{"formula": "monoclinic GaAlB2P4", "sg": "Pm", "xc": "MACE-MPA-0 (machine-learned potential)", "lowest zone-center optical phonon frequency (negative if imaginary) [1/cm]": 66.50}
{"formula": "Ag6Al", "sg": "C2/m", "xc": "HSE", "volume [A^3/atom]": 17}
{"formula": "ZnHgSeTe", "sg": "P3m1", "case": "-1.5% biaxial strain in the (001) plane", "xc": "r²SCAN", "remark": "without LO-TO splitting", "top zone-centre optical mode [1/cm]": 216}
{"formula": "K2NaH2F", "sg": "Cm", "case": "+2.4% biaxial strain in the (001) plane", "xc": "HSE", "calculated bandgap energy [eV]": 4.2}
{"formula": "tetragonal Hf2Ge2SeS", "sg": "P4mm", "xc": "r²SCAN+SOC", "heat of formation [eV/atom]": -1.1}
{"formula": "trigonal NaLi2LaP2", "sg": "P-3m1", "xc": "MGGAC", "electron effective mass [m_0]": 0.52}
{"formula": "RbKAs2F8", "sg": "C2", "xc": "AM05", "remark": "doubtful: it includes the strain energy of another functional's geometry", "heat of formation [eV/atom]": -2.4}
{"formula": "monoclinic Cd2Ge2P3Sb", "sg": "C2", "xc": "DFT-LDA", "electron effective mass [m_0]": 0.05}
{"formula": "trigonal ZrGe2O6", "sg": "P-31m", "xc": "GGA-PBEsol", "heat of formation [eV/atom]": -2.4}
{"formula": "Ge3Si5", "sg": "R3m", "xc": "GGA-PBEsol", "volume [A^3/atom]": 21}
{"formula": "orthorhombic HgZn5S6", "sg": "C222", "xc": "PET-MAD-S 1.6 (machine-learned potential)", "heat of formation [eV/atom]": -0.9}
{"formula": "BaAg2TiF8", "sg": "P2/m", "case": "at 2 GPa", "xc": "r²SCAN", "distance from Ba to its farthest first-shell neighbor [Å]": 2.730, "change in cell volume [%]": -5.107}